First-principles data

Ca2NiPtIn4 in Amm2; PBEsol; lowest zone-centre optic mode frequency (negative when imaginary) 73.73 1/cm